crystal; space group; case; theory; remark; result; experiment
ZnF2(110); -; reaction Zn* + en(g) → Zn(en)* (en = ethylenediamine) at a top Zn atom (originally bonded to 5 F), 1.65 nm² slab cell; RPBE//r²SCAN+rVV10; not checked against measurements; reaction energy ΔE for taking up the ligand -1.56 eV; -
Si2=N• dangling bond near the Si4O5N2/Si(001) interface; -; 3.7 Å into the amorphous Si4O5N2 from interface 2, total charge +1, reaction: N-H → bare N + H on a nearby anion; DFT-HSE06; "one path at one site in one model; the products have a lower arrangement; a carrier stays in the bands, so the reacting atoms have another charge; not checked against measurements"; "reverse activation energy 0.35 eV; energy change of the reaction (products minus reactants) 2.60 eV"; -
NH2/NH-terminated amorphous Si3N4 (4.3 NH2/nm², 4.3 NH/nm²); -; band of the wag of NH2 bonded to Si (one mode per cell), 1.2 nm² per periodic cell; r²SCAN+rVV10; "one small patch, and a learned potential made the glass; less sure, as it couples to atoms that were held"; contrib. of named motion to band 71 %; -
precursor complex in the gas-phase ligand metathesis of Al(CH3)2Cl with TiCl4 giving Al(CH3)Cl2 and Ti(CH3)Cl3; -; spin-zero state; ωB97X-D3(BJ); -; "r(Al–C) of the scissile bond 1.94 angstrom; MBO(Al–C) for the bond broken during the reaction 1.12; r(Ti–Cl) of the scissile bond 2.39 angstrom; MBO(Ti–Cl) for the bond broken during the reaction 0.71; Al–Cl distance (bond formed in the reaction) 2.32 angstrom; Mayer bond order for the aluminum–chlorine bond established in the course of the reaction 0.55"; -
F⁻-induced Si–O scission of Si(OH)3-OSi(NH2)3 (SiON cluster model) in water; -; extra explicit waters: 3, etchant: 1 M, mechanism: associative; LC-ωPBE-D3(BJ)/SMD//B3LYP-D4; "this method missed its lab check; the change with temperature is unreliable"; log10 of the pseudo-first-order Eyring rate constant per bond in s⁻¹ at 80 °C and 1 mol/L etchant 1.0; -
tetragonal iridium oxide; P4_2/mnm, tetragonal; Ti impurity, Δμ_i ≤ 0 and vacancy E_f ≥ 0 as the only bounds on the rich limits, no limits from other compounds; PBEsol on r²SCAN geometries; "not checked against measurements; this route is in doubt"; "equilibrium interstitial diffusion activation energy Q in the Ir-rich limit, measured from its lowest-energy site 4.91 eV; equilibrium interstitial diffusion activation energy Q in the O-rich limit, measured from its lowest-energy site 7.56 eV"; -
amorphous gallium-zinc oxide (5:1 Ga:Zn); -; "Ga atom (bonded to 4 O; 3.59 Å from the defect) at an O vacancy with one H 2.2 Å away (charge -1; as H on metal; the missing O was bonded to 2 Ga and 1 Zn; the metals nearest to the vacant site are Ga at 1.4 Å, Ga at 1.6 Å, Zn at 2.4 Å, Ga at 2.7 Å and Zn at 3.1 Å)"; LAK on r²SCAN geometries; "such values missed their lab check; a learned potential made the glass; metals trap two of the electrons"; ⁷¹Ga quadrupole coupling constant (C_Q) -7.0 MHz; -
C2H6(ads) → C2H5(ads) + H(ads) on Al/Cu-terminated η2-CuAl(001) in the b < c < a axis setting; -; -; harmonic transition-state theory on RPBE//rev-vdW-DF2; -; "common logarithm of the rate constant of the back reaction in s⁻¹ per site, at 300 °C and unit coverages 0.7; log10 of the reactive uptake coefficient per gas-surface collision at T = 300 °C -16.0"; -
the aqueous equilibrium [Ru(OH)4(H2O)2] + C3H4O4 ⇌ [RuO(C3H2O4)(H2O)3] + 2 H2O; -; ligand, in any protonation state: malonate; PBE0-D3(BJ)/SMD//B3LYP-D4 with no outer waters; not checked against measurements, and ωB97M-V/SMD's mean absolute error on binding constants is 9.3 log units; logarithm of the equilibrium constant (log_10 K) at 25 °C 10.4; -
amorphous gallium-zinc oxide (1:1 Ga:Zn); -; "Zn atom (neighbours O at 1.96, 2.01, 2.02 and 2.03 Å; nearest metal Zn at 2.80 Å; 1.61 Å from the defect) at an O vacancy (charge +2; the missing O was bonded to 2 Ga and 1 Zn; nearest metals Zn at 1.6 Å, Ga at 2.2 Å, Ga at 2.6 Å, Zn at 3.2 Å and Ga at 3.3 Å)"; LAK on r²SCAN geometries; "such values missed their lab check; a learned potential made the glass; includes a lasting rearrangement of the glass"; "⁶⁷Zn quadrupolar coupling constant C_Q -16.6 MHz; asymmetry η_Q of the quadrupole coupling tensor 0.56"; -
CuAu-type In0.5Ga0.5As; -; Ru-on-Ga substitution (Ru_Ga), net spin moment: 0 μB for charge +1, 1 μB for charge 0; HISS; "from an extrapolated curve; such barriers missed their lab check, and real ones can be far lower"; height of the crossing point above the initial-state minimum in the configuration coordinate diagram, electron capture at q = +1 0.09 eV; -
SnO2 in non-crystalline form; -; one H2 molecule, lowest-energy site in one cell, centered 2.32 Å from the nearest atom of the pristine glass, shortest contact H–O 2.01 Å; PBE0-D3(BJ) on r²SCAN+rVV10 geometries; "not checked against measurements; a learned potential made the glass; for the intact gas, which may also react with the glass"; dissolution energy (referenced to the free gas, negative if favorable) 0.22 eV; -
MgF2; P42/mnm; rutile-type structure; DFT-PBEsol; -; "length of lattice vector a 4.632 angstrom; unit-cell edge length c 3.056 angstrom"; a = 4.621, c = 3.05 Å (sellaite, rutile type, 291 K, X-ray diffraction)
H-covered Co(0001) at a coverage of 4.8 H atoms/nm², starting from the clean surface; -; removal of one surface atom as Co(g), 0.63 nm² slab cell; r²SCAN+rVV10; "not checked against measurements; an upper bound"; ΔE_removal at the most favorable site found, with any ligands drawn from the surface 6.36 eV; -
amorphous mixed oxide of indium, gallium and zinc in the atomic proportions 1:3:6; -; "Zn atom (bonded to 4 O; 3.64 Å from the defect) at interstitial H (charge -1; as a hydroxyl; nearest metals Ga at 2.5 Å, Zn at 2.5 Å, In at 3.0 Å, In at 3.0 Å and Ga at 3.0 Å)"; HSE06 on r²SCAN geometries; "such values missed their lab check; a learned potential made the glass; it may ionize in a larger cell; metals trap two of the electrons, and in HSE06 such forms are almost never as stable as charge +1; the sign means little, as η is near 1"; ⁶⁷Zn quadrupolar coupling constant C_Q -13.0 MHz; -
N2 on GaN(0001) with the top Ga atoms 75% NH2- and 25% NH3-covered; -; undissociated, 0.95 molecules/nm²; r²SCAN+rVV10; the slab has an unscreened polarization field; "deformation energy of the substrate 0.00 eV; molecular deformation energy on adsorption 0.00 eV; interaction energy between the deformed adsorbate and the deformed surface -0.11 eV; non-local dispersion part of the adsorption energy -0.08 eV; zero-point energy change upon adsorption (ΔZPE) 0.01 eV; highest harmonic vibrational frequency of the adsorbate 2427 1/cm"; -